Computed values

compound; symmetry; theory; bulk modulus B_0 [GPa]
ScIr(BO₃)₂; No. 148; r²SCAN; 204